crystal  space group  system  method  result
monoclinic Ta₃W₂C₅  C2/m  -1.5% (001) biaxial strain  PBEsol  longest distance from Ta to its first shell of neighbours 2.222 Å; strain normal to the (001) plane 1.026 %
orthorhombic ordered TaAs₀.₅P₀.₅  Imm2  -  PBEsol  longest distance from Ta to its first shell of neighbours 2.597 Å
monoclinic TaPtS₄  P2/m  pressure: 1 GPa  PBE+D3(BJ)  longest distance from Ta to its first shell of neighbours 2.476 Å; change in volume -2.387 %
orthorhombic TaZn₂  Cmmm  -0.8% strain applied along the [001] axis  PBEsol  longest distance from Ta to its first shell of neighbours 2.824 Å; mean transverse strain 0.271 %
orthorhombic TaMoSn₂S₈  Pmm2  -  r2SCAN+D3(BJ)  longest distance from Ta to its first shell of neighbours 2.474 Å
monoclinic TaTiS₂Se₂  C2/m  +0.75% (100) biaxial strain  PBE+D3(BJ)  longest distance from Ta to its first shell of neighbours 2.577 Å; strain normal to the (100) plane -0.301 %
orthorhombic TiTaC₂  Pmmn  +0.8% strain applied along the [100] axis  r2SCAN  longest distance from Ta to its first shell of neighbours 2.235 Å; mean transverse strain -0.155 %
orthorhombic TaNb₂N₃  Immm  pressure: 6 GPa  r2SCAN  longest distance from Ta to its first shell of neighbours 2.189 Å; change in volume -1.830 %
orthorhombic Hf₂WTaO₈  Cmmm  -3% (001) biaxial strain  LDA  longest distance from Ta to its first shell of neighbours 2.021 Å; strain normal to the (001) plane 3.356 %
monoclinic ScTaMo₂  P2/m  -2% (001) biaxial strain  PBE  longest distance from Ta to its first shell of neighbours 3.330 Å; strain normal to the (001) plane 2.253 %
monoclinic TaNbO₅  P2/m  -0.5% (010) biaxial strain  PBEsol  longest distance from Ta to its first shell of neighbours 2.059 Å; strain normal to the (010) plane 0.174 %
monoclinic TiTaGeSi₃  C2  pressure: 6 GPa  PBEsol  longest distance from Ta to its first shell of neighbours 2.793 Å; change in volume -3.321 %